Q: What does r²SCAN+rVV10 give for the reaction Si-H* + EtOH → Si-OEt* + H2 (EtOH = ethanol) on Si(100)-2×1:H, with a single H on every dimer atom (cell footprint 1.18 nm²)?
A: The d(O–Si) of the new bond in the product is 1.65 Å.

Task: estimate the ωB97M-V/SMD//B3LYP-D4 result for the first intermediate in the aqueous cleavage of the Ga-O bond of Ga(OH)2(H2O)-OIn(OH)2(H2O) (a cluster model of an oxide of In, Ga, Zn or Sn, such as IGZO or ITO) by HF with H3O⁺ (3 further explicit waters, etchant at 1 mol/L, its parts already together, a path on which the metal first binds the new group; at this point: with the bond whole and a new group other than water on the metal).
Answer: WBI of the Ga–O bond to the leaving group 0.53, IAO charge on the central Ga atom 1.44 e, net atomic charge of the leaving O from IAO population analysis -0.85 e and Wiberg bond order of the new Ga–F bond 0.59

Q: What does r²SCAN+rVV10 give for N,N-dimethylaniline adsorbed on a-HfO2 with an OH site density of 6.7 sites/nm² (cell footprint 1.19 nm²) (remark: one patch of a glass that a learned potential made)?
A: The change in the surface-normal dipole moment per cell on adsorption, positive if its positive end is on the vacuum side is 0.25 e Å, the ZPE correction to the adsorption energy is 0.07 eV and the entropy of adsorption in the harmonic approximation at 250 °C and 1 bar is -203 J/(mol K).

Q: What does ωB97M-V//ωB97X-D3(BJ) give for gaseous TiCpCl⁻ (quartet, anion of: chloro(cyclopentadienyl)titanium) (remark: the doublet is spin-contaminated, so the true gap may differ much; a ground state's spin is unsure)?
A: The doublet–quartet electronic energy gap (ED − EQ) is 0.10 eV.

Q: What does r²SCAN with HSE06 band edges give for interstitial molybdenum (Mo_i) in GeSi3 (space group P-4m2) (alloy with ordered site occupancies, growth conditions best suited to forming the defect, μ_Mo − μ_Mo(elemental) = -1.41 eV) (remark: a lower state may be missing; not checked against measurements)?
A: The defect formation energy at the valence band maximum (q = 0) is 3.93 eV and the defect formation energy with EF halfway between the VBM and CBM is 3.93 eV.

Q: What does LC-ωPBE-D3(BJ)/SMD//B3LYP-D4 give for the aqueous oxidation of the Si-Si bond of Si(AsH2)(SiH3)(OH)-SiH3 (a cluster model of silicon with arsenic) by peracetic acid (3 further explicit waters, etchant at 1 mol/L, multistep oxidation) (remark: this method missed its lab check)?
A: The Gibbs free energy of activation ΔG‡ at 25 °C for the greatest climb from the reactants or any previously reached minimum is 103.7 kJ mol⁻¹ and the lg(k/s⁻¹) per bond from Eyring theory at 25 °C and c(etchant) = 1 mol/L is -5.4.

Q: What does PBEsol on HSE06 geometries give for a nitrogen–silicon divacancy (Vac_N–Vac_Si) in beta-Si3N4 (charge 0, spin 1/2, on the N site with 3 Si at a mean 1.73 Å, about Cs symmetry, nucleus: Si with 4 N at 1.63 to 1.77 Å, 4.28 Å from the atom with the most spin, mean of 2 alike)?
A: The spin density integrated over the atom's Voronoi cell is 0.004 electrons.

Q: What does LC-ωPBE-D3(BJ)/SMD//B3LYP-D4 give for HF-promoted aqueous Si–Br hydrolysis in Si(SiH3)3–Br (a model cluster for Si after halogen etching) (associative attack at 1 molar etchant, with 3 more water molecules included explicitly) (remark: this method missed its lab check)?
A: The G(reactant complex) − G(separated reactants) at 25 °C is 30.9 kJ mol⁻¹, the free energy of the adduct intermediate relative to the isolated reactants at 25 °C is 28.8 kJ mol⁻¹ and the ΔG(separated reactants → product complex) at 25 °C is 17.6 kJ mol⁻¹.

Q: What does r²SCAN+rVV10 give for InCl3 on bare alpha-Al2O3(0001) (adsorbed without dissociation, 0.73/nm²)?
A: The d_min(Cl_ads-Al_surf) is 2.30 Å, the d_min(In_ads-O_surf) is 2.18 Å and the largest change in In-Cl bond length on adsorption is 0.212 Å.

Task: estimate the transition-state theory on r²SCAN+rVV10 result for the reaction [C2H3O2]* + Ru(PhEt)(Et-chd) → [C2H3O2]Ru(PhEt)* + Et-chd (Ru(PhEt)(Et-chd) = (1-ethyl-1,4-cyclohexadiene)(ethylbenzene)ruthenium) at a full inhibitor layer of acetic acid (bound by AcOH → C2H3O2* + ½ H2; 7.6 per nm²), less one molecule per cell, on bare Ru(0001) surface (1.57 nm² supercell, gas pressure 10 Pa) (remark: not checked against measurements; from a constrained structure, not a true saddle; with estimated vibrations).
Answer: log10 of the net rate per site in s⁻¹ at 150 °C, ignoring competing reactions -23.4, log10 of the net rate per site in s⁻¹ at 250 °C, ignoring competing reactions -18.9 and log10 of the net rate per site in s⁻¹ at 350 °C, ignoring competing reactions -15.8

Task: estimate the ωB97M-V//r²SCAN+rVV10 result for SiH4/Ge(100)-(2×1)-Cl (one Cl bonded to each dimer atom) (adsorbed without dissociation, 0.78/nm²) (remark: not checked against measurements).
Answer: E_ads (negative for stable adsorption) -0.15 eV

Task: estimate the B2GP-PLYP-D3(BJ)//ωB97X-D3(BJ) result for gaseous PtF2⁺ (quartet, cation of: platinum difluoride) (remark: the doublet is spin-contaminated, so the true gap may differ much).
Answer: doublet–quartet electronic energy gap (ED − EQ) 0.33 eV

Task: estimate the RPBE on r²SCAN geometries result for the midway position of the rigid shift by 1/6[11-2] across (111) in a random face-centred cubic Al0.917Li0.083 alloy (segregation-free) (remark: not checked against measurements).
Answer: generalized stacking-fault energy γ_GSF 146 mJ/m²

Task: estimate the LDA result for Hf-doped SrTiO3 perovskite (1 Hf replacing Ti per 4 f.u.) (film orientation: (001), in-plane lattice: clamped to SrRuO3, space group: P1, axes: pseudocubic with a ≤ b) (remark: not checked against measurements; functionals give different space groups; for one orientation of the dopants; the cell is polar, so this may be a frozen ferroelectric's response; omits the quantum motion that keeps real SrTiO3 non-polar; includes local shifts around the defects).
Answer: ionic contribution to the polarization based on formal charges 8.4 μC/cm²

Q: What does optB88-vdW//r²SCAN+rVV10 give for the reaction [C2H5O]* + HfCl4 → Cl* + [C2H5O]HfCl3 at a full inhibitor layer of ethanol (bound by EtOH + OH* → C2H5O* + H2O; 5.6 per nm²), less one molecule per cell, on OH-covered Cu2O(100) (5.6 bridging OH per nm²), a model for native Cu oxide (cell footprint 1.43 nm²) (remark: not checked against measurements; in the adsorbed product the ligand only bridges to the surface; other bonds change too)?
A: The reaction energy from the separated reactants to the adsorbed products is -0.62 eV.

Q: What does harmonic transition-state theory on optB88-vdW//rev-vdW-DF2 give for the loss of one H atom from adsorbed CH2CH2OH to the W(110) surface, leaving CH2CHOH* and H* (remark: the same calculation in rev-vdW-DF2 missed its lab check on barriers)?
A: The decadic logarithm of the forward rate coefficient in s⁻¹ at 200 °C is 8.8, the decadic logarithm of the forward rate coefficient in s⁻¹ at 300 °C is 9.4, the decadic logarithm of the forward rate coefficient in s⁻¹ at 400 °C is 9.9 and the log₁₀(k_−1/s⁻¹), reverse step, per site with θ = 1 for each reacting adsorbate, T = 300 °C is 4.3.

Task: estimate the HSE result for a missing Si atom close to the Si4O5N2/Si(001) heterointerface (depth 3.3 Å in Si (interface 2), site coordinated by 4 Si) (remark: one site in one model).
Answer: net spin magnetic moment in charge state +2 0.00 μB and shortest Si···Si separation across the vacancy, charge state +2 2.50 Å

Q: What does r²SCAN give for an O atom (bonded to 1 Ga and 3 Zn; 3.46 Å from the defect) at interstitial H (charge -1; as a hydroxyl; nearest metals Ga at 2.4 Å, Zn at 2.6 Å, In at 2.9 Å, Zn at 3.0 Å and Zn at 3.0 Å) in amorphous 1:3:2 indium-gallium-zinc oxide (remark: such values missed their lab check; a learned potential made the glass; metals trap two of the electrons, and in HSE06 such forms are almost never as stable as charge +1; includes a lasting rearrangement of the glass)?
A: The ¹⁷O quadrupole coupling constant (C_Q) is 2.28 MHz and the quadrupole asymmetry parameter η is 0.63.

Q: What does HSE give for Al replacing Ta in the TaN(001)/m-HfO2(001)/TaN(001) MIM stack (electrode plane in contact with the oxide, interface 1, first shell of 4 N + 1 O, defect coverage 7.5×10¹³ cm⁻²) (remark: one site in one model; includes a wider rearrangement of the stack; a hybrid's energy for a metal is a doubtful reference; not checked against measurements)?
A: The formation energy at the electrode's Fermi level (against fcc Al and bcc Ta) is -0.03 eV.

Q: What does rev-vdW-DF2 give for WC-type RuB (remark: not checked against measurements)?
A: The Gibbs formation energy at 200 °C, harmonic phonons is -0.330 eV per atom, the Gibbs formation energy at 300 °C, harmonic phonons is -0.330 eV per atom and the Gibbs formation energy at 400 °C, harmonic phonons is -0.330 eV per atom.

Task: estimate the RPBE result for Rh_4 on TiN(111):O, with O in all sites of the next N layer (prior to any reaction with the substrate) (remark: the same calculation in r2SCAN+rVV10 missed its lab check; rests on an intact structure that is metastable against reacting with the surface; its magnetic state differs between methods; an idealized termination).
Answer: energy of the heaped or upright form less the flat-lying form -0.68 eV

Q: What does B2GP-PLYP-D3(BJ)//ωB97X-D3(BJ) give for gaseous BMe2(CH2tBu) (name: dimethyl(neopentyl)borane)?
A: The IE_v is 9.98 eV and the adiabatic ionization energy is 9.03 eV.

Q: What does r²SCAN give for monoclinic (P21/c) ZrO2 with Mg on 3.12% of the cation sites and compensating vacancies on 1.56% of the O sites (clamped to the polar phase's (001) plane at +3% biaxial strain, in its own lowest orientation, one quasi-random Zr31MgO63 cell) (remark: not checked against measurements)?
A: The one third of the trace of the static dielectric tensor at fixed strain is 20.2, the εr,⊥ (static, clamped), long axis and twofold axis in the film's plane is 21.8, the one third of the trace of the optical dielectric tensor is 4.76, the lowest principal low-frequency permittivity at constant strain, electronic plus ionic is 17.4, the ε2^S (static, ε1^S ≤ ε2^S ≤ ε3^S, principal values) is 21.3 and the largest principal low-frequency dielectric constant, clamped (fixed strain) is 21.8.

Q: What does r²SCAN give for an O atom (bonded to 3 In and 1 Ga; 3.56 Å from the defect) at interstitial H (charge -1; as a hydroxyl; nearest metals Ga at 2.4 Å, In at 2.5 Å, Zn at 2.6 Å, In at 2.7 Å and Zn at 2.7 Å) in a-InGaZnO4 (cooling rate 270 K/ps) (remark: such values missed their lab check; a learned potential made the glass; it may ionize in a larger cell; metals trap two of the electrons, and in HSE06 such forms are almost never as stable as charge +1; includes a lasting rearrangement of the glass)?
A: The ¹⁷O quadrupole coupling constant (C_Q) is -2.91 MHz and the quadrupole asymmetry parameter η is 0.32.